Computed values

r2SCAN+rVV10 predicts that the reaction RuO4 → RuO3* + O* at a full inhibitor layer of acetic acid (bound by AcOH → C2H3O2* + ½ H2; 5.6 per nm²), less one molecule per cell, on clean (100) surface of TiN (in-plane cell area 1.78 nm²) (remark: not checked against measurements; an unconfirmed saddle; its electronic state is in doubt) has a transition-state energy relative to the separated reactants of -4.47 eV, an energy barrier with respect to the adsorbed state of 0.77 eV and a ΔETS = ETS(with inhibitor) − ETS(without inhibitor), best site on each surface of 2.52 eV. transition-state theory on ωB97M-V//r2SCAN+rVV10 predicts that the reaction Hf(NMe2)4 → HfC8H24N4(H)* (in which the surface's O-H bond parts, with what it took from the surface in brackets; Hf(NMe2)4 = tetrakis(dimethylamido)hafnium) at a full inhibitor layer of dichlorodimethylsilane (bound by SiMe2Cl2 + H* → SiC2H6Cl* + HCl; 3.3 per nm²), less one molecule per cell, on amorphous HfO2 with 6.7 OH per nm² (1.19 nm² cell, gas at 10 Pa) (remark: not checked against measurements; a product has no bond to the surface, and might desorb; one patch of a glass that a learned potential made; the product can fall back, so it assumes a further step that takes 1 s; with estimated vibrations) has a log10 of the site-normalised net rate (s⁻¹) at 150 °C, parallel reactions not considered of -14.7, a log10 of the site-normalised net rate (s⁻¹) at 250 °C, parallel reactions not considered of -15.9 and a log10 of the site-normalised net rate (s⁻¹) at 350 °C, parallel reactions not considered of -16.7.